First-principles data

Compound; Space group; System; Method; Remark; Result
EuIr4In2Ge4; I-42m, tetragonal; 193Ir Mössbauer spectrum; r²SCAN; -; "quadrupole splitting (Ir) -2.44 mm/s; field gradient Vzz (Ir) -15.7 ×10²¹ V/m²; field gradient's asymmetry (Ir) 0.18"
MgCo2NiC; P4/mmm, tetragonal; -; r2SCAN + SOC; -; "magnetic anisotropy constant 1.27 MJ/m³; magnetic anisotropy energy 0.22 meV per magnetic atom"
Co2NiGa4; I4/mmm; -; r2SCAN + SOC; -; orbital moments (spins along c, Co) 0.039 μB
Ag2VO2(AsO4); P-1, triclinic; O vacancy defect, 2i Wyckoff site with reduced coordinates (0.4, 0.62, 0.31); r2SCAN with HSE06 band edges; further charges may be stable; "transition level above valence band (+2/0) 1.03 eV; transition level below conduction band (+2/0) 1.88 eV"
Mn4Ir2GaSi; P-4m2, tetragonal; -; r²SCAN; -; field gradient Vzz (Si) -0.42 ×10²¹ V/m²
zinc-blende gallium arsenide; F-43m, cubic; As on the Ga site; HSE06; -; "transition level above valence band (+2/+1) 0.44 eV; transition level below conduction band (+2/+1) 0.91 eV; transition level above valence band (+1/0) 0.81 eV; transition level below conduction band (+1/0) 0.54 eV"
CuGa0.25Fe0.75S2; I-42d; random alloy; HSE06; -; theoretical band gap 1.6 eV
Zn2TeS; Cm, monoclinic; -; r²SCAN; -; "rms displacement at 298 K (Zn, a) 0.111 Å; rms displacement at 298 K (Zn, b) 0.116 Å; rms displacement at 298 K (Zn, c) 0.113 Å; rms displacement at 298 K (Te, a) 0.098 Å; rms displacement at 298 K (Te, b) 0.101 Å; rms displacement at 298 K (Te, c) 0.097 Å"
K2FeF6; C2/m, monoclinic; -; r2SCAN + SOC; -; "magnetic anisotropy constant 1.24 MJ/m³; magnetic anisotropy energy 0.98 meV per magnetic atom; magnetic anisotropy field 8.4 T; magnetic hardness parameter 3.39; bound on the energy product 27 kJ/m³"
YHg2; P6/mmm, hexagonal; -; r²SCAN; -; "field gradient Vzz (Hg) 32.9 ×10²¹ V/m²; field gradient's asymmetry (Hg) 0.00; quadrupole coupling size (Hg) 308 MHz; highest NQR line (Hg) 154 MHz"
Tl2Hg2PdBr8; C2/m; -; r2SCAN+rVV10; -; "field gradient Vzz (Hg) -48.3 ×10²¹ V/m²; field gradient's asymmetry (Hg) 0.29; quadrupole coupling size (Hg) 452 MHz; highest NQR line (Hg) 229 MHz"
La3Mg2Pt2AuIn; Amm2; -; r²SCAN; -; "field gradient Vzz (Au) -5.87 ×10²¹ V/m²; field gradient's asymmetry (Au) 0.37; quadrupole coupling size (Au) 77.7 MHz; highest NQR line (Au) 39.7 MHz"
KLi6RhO6; R-3m, rhombohedral; -; r²SCAN; -; "spin wave stiffness 224 meV Å²; exchange stiffness 1.3 pJ/m"
Zr8Co2IrCu; C222, orthorhombic; 193Ir Mössbauer spectrum; r²SCAN; -; "quadrupole splitting (Ir) -3.70 mm/s; field gradient Vzz (Ir) -23.1 ×10²¹ V/m²; field gradient's asymmetry (Ir) 0.50"
TiMnPt2Ga2; P-3m1, trigonal; -; r²SCAN; -; "field gradient Vzz (Pt) 21.6 ×10²¹ V/m²; field gradient's asymmetry (Pt) 0.00"
Co2RhPt9; P4/mmm, tetragonal; -; r2SCAN + SOC; -; "orbital moments (spins along c, Co) 0.042 μB; orbital moments (spins along a, Co) 0.053 μB"